Calculated properties

Ti3Te2 [I4/mmm]; r2SCAN+rVV10; imaginary part of the interband dielectric function at 3 eV: 16; imaginary part of the interband dielectric function at 5 eV: 8.0